At the HISS level, an O dangling bond (backed by one Si) near the interface of SiO2 on Si(001) under 1.5% biaxial compression (5.4 Å into the amorphous SiO2 from interface 1, Fermi level at the VBM of Si, against H2 molecules) (remark: one site in one model; a nearby site is lower; a lower state of another sort isn't counted; not checked against measurements) shows a defect formation energy from the H-passivated site, charge state -1 of 3.28 eV.
According to DFT-HSE06, a Si DB with three O nearest neighbours near the interface of SiO2/4H-SiC, polar faces (4.6 Å into the amorphous SiO2 from interface 1, the Si face, (0001), of 4H-SiC against SiO2, Fermi level at the VBM of 4H-SiC, against H2 molecules) (remark: one site in one model; not checked against measurements) has a defect formation energy from the H-passivated site, charge state +1 of -0.09 eV, a defect formation energy from the H-passivated site, charge state 0 of 1.98 eV and a defect formation energy from the H-passivated site, charge state -1 of 5.08 eV.